Simulation summary

1. underdense amorphous InGaZnO4 of density 5.53 g/cm³, In atom (neighbours O at 2.07, 2.11, 2.12, 2.18 and 2.24 Å; H at 2.43 Å; nearest metal Zn at 3.05 Å; 2.43 Å from the defect) at interstitial H (charge 0; as H on metal; nearest metals Zn at 1.8 Å, In at 2.4 Å, Zn at 2.5 Å, In at 2.9 Å and Ga at 3.2 Å): DFT-r2SCAN (remark: a learned potential made the glass; this form is never the stable one in HSE06) net s spin on the atom (in its PAW sphere) -0.004 electrons, net p spin on the atom (in its PAW sphere) -0.004 electrons, net d spin on the atom (in its PAW sphere) 0.002 electrons
2. amorphous ternary oxide containing indium and gallium in a mole ratio of 1 to 2, In atom (neighbours O at 2.05, 2.12, 2.18, 2.21, 2.30 and 2.55 Å; nearest metal Ga at 3.15 Å; 5.31 Å from the defect) at an O vacancy holding one H (charge 0; as H on metal; the missing O was bonded to 1 In and 3 Ga; nearest metals Ga at 2.1 Å, In at 2.1 Å, Ga at 2.3 Å, Ga at 2.4 Å and Ga at 3.3 Å): DFT-r2SCAN (remark: a learned potential made the glass; this form is never the stable one in HSE06) net s spin on the atom (in its PAW sphere) 0.001 electrons, net p spin on the atom (in its PAW sphere) 0.001 electrons, net d spin on the atom (in its PAW sphere) 0.000 electrons
3. a-InGaZnO (In:Ga:Zn = 1:3:2), O atom (neighbours Ga at 1.83 Å (which has 4 O), Zn at 1.98 Å (4 O), Zn at 2.15 Å (4 O); 2.41 Å from the defect) at interstitial H (charge 0; as H on metal; nearest metals Zn at 1.7 Å, Zn at 1.9 Å, Zn at 2.7 Å, In at 2.8 Å and Zn at 2.8 Å): HSE06 on r2SCAN geometries (remark: a learned potential made the glass; this form is never the stable one in HSE06) net s spin on the atom (in its PAW sphere) 0.006 electrons, net p spin on the atom (in its PAW sphere) 0.096 electrons
4. a-InGaZnO (In:Ga:Zn = 2:1:2), O atom (neighbours Zn at 1.98 Å (which has 4 O), In at 2.12 Å (6 O), In at 2.14 Å (3 O); 3.44 Å from the defect) at an O vacancy holding one H (charge 0; as H on metal; the missing O was bonded to 2 In and 1 Ga; nearest metals Ga at 1.6 Å, In at 1.8 Å, In at 3.2 Å, Ga at 3.2 Å and Zn at 3.5 Å): HSE06 on r2SCAN geometries (remark: a learned potential made the glass; this form is never the stable one in HSE06) net s spin on the atom (in its PAW sphere) 0.005 electrons, net p spin on the atom (in its PAW sphere) 0.079 electrons